Computed values

Calculations on ZrHgF$_6$ (Fm-3m, cubic) with r²SCAN yield an electric field gradient (EFG) V$_{zz}$ at mercury nuclei of 0.00 ×10²¹ V/m², an electric field gradient (EFG) V$_{zz}$ at zirconium nuclei of 0.00 ×10²¹ V/m², an electric field gradient (EFG) V$_{zz}$ at fluorine nuclei of 8.15 ×10²¹ V/m² and an EFG asymmetry parameter η at the F site of 0.00. Calculations on Cu3InS4 (I-42m) with r²SCAN yield an atomic volume of 19.1 Å3/atom.